Within DFT-PBEsol, the (100) face of Ga2InPAs2 in I-4m2, tetragonal (8.1 Å film) is found to have a γ_surf of 0.64 J/m². The (110) surface of HfSiO4 in F-43m (8.7 Å film) was studied in DFT (LDA) (remark: doubtful: it includes the strain energy of another functional's geometry), where its γ_surf equals 1.72 J/m². The (0001) face of rhombohedral In2O3 (9.7 Å film) was studied in DFT-PBE, where its γ_surf equals 1.05 J/m². The (11-20) face of Sc2O3 in R-3, rhombohedral (5.4 Å film) was studied in DFT-PBE (remark: doubtful: it includes the strain energy of another functional's geometry), where its γ_surf equals 1.28 J/m².